At the HSE06 on r2SCAN geometries level, an O atom (neighbours Zn at 2.00 Å (which has 4 O), In at 2.02 Å (5 O), In at 2.11 Å (6 O); 2.62 Å from the defect) at an O vacancy holding two H (charge 0; as two H on metals; the missing O was bonded to 2 In and 1 Ga; nearest metals Ga at 1.9 Å, In at 2.0 Å, In at 2.5 Å, Zn at 3.1 Å and Ga at 3.4 Å) in amorphous InGaZnO4 (cooled at 3 K/ps) (remark: such values missed their lab check; a learned potential made the glass) shows a quadrupole coupling C_Q of ¹⁷O of 6.04 MHz and a field-gradient asymmetry η of 0.55.
According to HSE06 on r2SCAN geometries, an O atom (bonded to 3 In and 1 Ga; 3.09 Å from the defect) at an O vacancy holding one H (charge +1; as H on metal; the missing O was bonded to 3 In; nearest metals In at 2.1 Å, In at 2.1 Å, In at 2.1 Å, Ga at 3.5 Å and In at 3.8 Å) in a-In–Ga–Zn–O with cation ratio In:Ga:Zn = 3:1:1 (remark: such values missed their lab check; a learned potential made the glass) has a quadrupole coupling C_Q of ¹⁷O of -2.09 MHz.
At the LAK on r2SCAN geometries level, an O atom (bonded to 2 In, 1 Ga and 1 Zn at 1.94 to 2.37 Å) in a-In–Ga–Zn–O with cation ratio In:Ga:Zn = 1:3:2 (quenched, defect-free, sample ID 4) (remark: such values missed their lab check; a learned potential made the glass) shows a quadrupole coupling C_Q of ¹⁷O of 4.49 MHz.
According to HSE06 on r2SCAN geometries, an O atom (bonded to 4 Zn; 3.63 Å from the defect) at interstitial H (charge -1; as a hydroxyl; nearest metals Zn at 2.4 Å, Zn at 2.4 Å, In at 2.5 Å, In at 2.6 Å and Zn at 3.4 Å) in amorphous In-Zn oxide (In:Zn = 1:3) (remark: such values missed their lab check; a learned potential made the glass; it may ionize in a larger cell; metals trap two of the electrons, and in HSE06 such forms are almost never as stable as charge +1) has a quadrupole coupling C_Q of ¹⁷O of -1.10 MHz.
At the r²SCAN level, an O atom (bonded to 2 In and 1 Ga; 2.79 Å from the defect) at interstitial H (charge -1; as H on metal; nearest metals In at 1.9 Å, In at 1.9 Å, Zn at 3.0 Å, Ga at 3.3 Å and In at 3.4 Å) in a-In–Ga–Zn–O with cation ratio In:Ga:Zn = 2:2:1 (remark: such values missed their lab check; a learned potential made the glass; usually not the lowest form at this charge; the sign means little, as η is near 1) shows a quadrupole coupling C_Q of ¹⁷O of -3.98 MHz and a field-gradient asymmetry η of 0.90.
According to HSE06 on r2SCAN geometries, an O atom (bonded to 2 Ga and 1 Zn; 3.07 Å from the defect) at an O vacancy holding one H (charge -1; as H on metal; the missing O was bonded to 2 In and 1 Ga; nearest metals Ga at 1.5 Å, In at 1.7 Å, In at 2.3 Å, Ga at 3.8 Å and In at 3.9 Å) in a-In–Ga–Zn–O with cation ratio In:Ga:Zn = 2:1:1 (remark: such values missed their lab check; a learned potential made the glass; metals trap two of the electrons, and in HSE06 such forms are almost never as stable as charge +1; the sign means little, as η is near 1) has a quadrupole coupling C_Q of ¹⁷O of -4.97 MHz.
According to LAK on r2SCAN geometries, an O atom (bonded to 3 In and 1 Ga; 3.40 Å from the defect) at interstitial H (charge -1; as H on metal; nearest metals In at 1.8 Å, In at 2.1 Å, In at 2.9 Å, In at 2.9 Å and In at 3.2 Å) in a-In–Ga–Zn–O with cation ratio In:Ga:Zn = 10:1:1 (remark: such values missed their lab check; a learned potential made the glass; usually not the lowest form at this charge) has a quadrupole coupling C_Q of ¹⁷O of -0.70 MHz.
At the LAK on r2SCAN geometries level, an O atom (bonded to 3 Ga; 3.87 Å from the defect) at interstitial H (charge +1; as a hydroxyl; nearest metals Ga at 2.5 Å, Ga at 2.6 Å, Ga at 2.6 Å, Ga at 3.2 Å and Ga at 3.3 Å) in a-Ga<sub>2</sub>O<sub>3</sub> (remark: such values missed their lab check; a learned potential made the glass) shows a quadrupole coupling C_Q of ¹⁷O of 4.14 MHz.